Within transition-state theory on RPBE//r2SCAN+rVV10, the etch step (*O)2SiF2 + HF(g) + iPrOH(g) → (*O)SiF3 + *OH + CH3(CH(CH3)(OH))(g) (HF breaking the Si-O back bond, with iPrOH as the proton's relay; once the site has reacted with 1 HF) on OH-terminated amorphous SiO2 (4.1 OH nm⁻²) (Si site with initial bond lengths Si-F 1.57, 1.58 Å and Si-O 1.60, 1.61 Å, breaking the 1.61 Å bond, 1.45 nm² cell) (remark: r2SCAN+rVV10 missed its lab check on barriers; one patch of a glass that a learned potential made; one site of one small amorphous model; the surface is metastable, as it has a lower form) is found to have a log₁₀[k(25 °C)/s⁻¹] for reaction from the adsorbed complex of -1.3, a log₁₀[k(250 °C)/s⁻¹] for reaction from the adsorbed complex of 4.8 and a log₁₀[k(600 °C)/s⁻¹] for reaction from the adsorbed complex of 8.0.